First-principles data

In1 O1 Sn1 Y4 (space group Cmcm, #63)
functional: r2SCAN
In-site Vzz: -4.55 ×10²¹ V/m²
asymmetry parameter η of the In EFG tensor: 0.63
magnitude of the In quadrupole coupling constant: 84.8 MHz
highest In NQR frequency: 13.7 MHz
Sn-site Vzz: 3.79 ×10²¹ V/m²
asymmetry parameter η of the Sn EFG tensor: 0.59

Au1 H3 Ti3 (space group Pm-3n, #223)
functional: r2SCAN
Ti-site Vzz: -4.79 ×10²¹ V/m²
asymmetry parameter η of the Ti EFG tensor: 0.00
magnitude of the Ti quadrupole coupling constant: 28.6 MHz
highest Ti NQR frequency: 6.13 MHz
Au-site Vzz: 0.00 ×10²¹ V/m²
H-site Vzz: 0.33 ×10²¹ V/m²

Ge1 Ru2 Si1 Y1 (space group I4mm, #107)
functional: r2SCAN
Y-site Vzz: -9.41 ×10²¹ V/m²
asymmetry parameter η of the Y EFG tensor: 0.00
Ru-site Vzz: 5.49 ×10²¹ V/m²
asymmetry parameter η of the Ru EFG tensor: 0.42
magnitude of the Ru quadrupole coupling constant: 61.1 MHz
highest Ru NQR frequency: 17.7 MHz

Au1 Rh2 Sn4 (space group R-3m, #166)
functional: r2SCAN
Rh-site Vzz: -4.09 ×10²¹ V/m²
asymmetry parameter η of the Rh EFG tensor: 0.00

Sr2BiAlO6 (space group Fm-3m)
functional: r2SCAN
Sr-site Vzz: 0.00 ×10²¹ V/m²
Bi-site Vzz: 0.00 ×10²¹ V/m²
Al-site Vzz: 0.00 ×10²¹ V/m²
O-site Vzz: 10.1 ×10²¹ V/m²
asymmetry parameter η of the O EFG tensor: 0.00
magnitude of the O quadrupole coupling constant: 6.28 MHz

C4H16I4N2O2Sn (space group P21/c, #14)
functional: r2SCAN+rVV10
N-site Vzz: 1.46 ×10²¹ V/m²
asymmetry parameter η of the N EFG tensor: 0.70
magnitude of the N quadrupole coupling constant: 0.722 MHz
highest N NQR frequency: 0.667 MHz
Sn-site Vzz: -5.13 ×10²¹ V/m²
asymmetry parameter η of the Sn EFG tensor: 0.15

Gd6 Ir1 O12 (space group R-3, #148)
functional: r2SCAN
Gd-site Vzz: -25.0 ×10²¹ V/m²
asymmetry parameter η of the Gd EFG tensor: 0.40
magnitude of the Gd quadrupole coupling constant: 768 MHz
highest Gd NQR frequency: 394 MHz

KVOCl4 (space group C2)
functional: r2SCAN+rVV10
K-site Vzz: 0.35 ×10²¹ V/m²
asymmetry parameter η of the K EFG tensor: 0.07
magnitude of the K quadrupole coupling constant: 0.504 MHz
highest K NQR frequency: 0.252 MHz
V-site Vzz: -2.18 ×10²¹ V/m²
asymmetry parameter η of the V EFG tensor: 0.66

ordered PdIn0.5Al0.5 (space group P4/mmm, #123)
functional: r2SCAN
In-site Vzz: -4.62 ×10²¹ V/m²
asymmetry parameter η of the In EFG tensor: 0.00
magnitude of the In quadrupole coupling constant: 86.3 MHz
highest In NQR frequency: 14.4 MHz
Al-site Vzz: 0.71 ×10²¹ V/m²
asymmetry parameter η of the Al EFG tensor: 0.00

SnNb(PO4)2 (space group C2/m)
functional: r2SCAN
Sn-site Vzz: -7.39 ×10²¹ V/m²
asymmetry parameter η of the Sn EFG tensor: 0.97
Nb-site Vzz: -8.93 ×10²¹ V/m²
asymmetry parameter η of the Nb EFG tensor: 0.58
magnitude of the Nb quadrupole coupling constant: 69.1 MHz
highest Nb NQR frequency: 11.2 MHz

Ni4 Pt1 (space group I4/m, #87)
functional: r2SCAN
Ni-site Vzz: 0.70 ×10²¹ V/m²
asymmetry parameter η of the Ni EFG tensor: 0.01
magnitude of the Ni quadrupole coupling constant: 2.72 MHz
highest Ni NQR frequency: 1.36 MHz

Hf1 Mn4 Ni15 (space group P4/mmm, #123)
functional: r2SCAN
Hf-site Vzz: -0.08 ×10²¹ V/m²
asymmetry parameter η of the Hf EFG tensor: 0.00
magnitude of the Hf quadrupole coupling constant: 6.31 MHz
highest Hf NQR frequency: 1.35 MHz

Ba1 Fe4 O8 Sr1 (space group P-31m, #162)
functional: r2SCAN+U
Ba-site Vzz: -4.05 ×10²¹ V/m²
asymmetry parameter η of the Ba EFG tensor: 0.00
magnitude of the Ba quadrupole coupling constant: 23.1 MHz
highest Ba NQR frequency: 11.6 MHz
Sr-site Vzz: -7.92 ×10²¹ V/m²
asymmetry parameter η of the Sr EFG tensor: 0.00

Ca1 In4 O8 Sc1 (space group R3m, #160)
functional: r2SCAN
Ca-site Vzz: 0.48 ×10²¹ V/m²
asymmetry parameter η of the Ca EFG tensor: 0.00
magnitude of the Ca quadrupole coupling constant: 0.470 MHz
highest Ca NQR frequency: 0.101 MHz
Sc-site Vzz: -2.06 ×10²¹ V/m²
asymmetry parameter η of the Sc EFG tensor: 0.00

As1 Ca1 Co1 (space group P4/nmm, #129)
functional: r2SCAN
Ca-site Vzz: 0.85 ×10²¹ V/m²
asymmetry parameter η of the Ca EFG tensor: 0.71
magnitude of the Ca quadrupole coupling constant: 0.842 MHz
highest Ca NQR frequency: 0.171 MHz
Co-site Vzz: 5.88 ×10²¹ V/m²
asymmetry parameter η of the Co EFG tensor: 0.50

La2 Si3 Zn5 (space group P-4m2, #115)
functional: r2SCAN
La-site Vzz: 1.73 ×10²¹ V/m²
asymmetry parameter η of the La EFG tensor: 0.76
magnitude of the La quadrupole coupling constant: 8.62 MHz
highest La NQR frequency: 1.73 MHz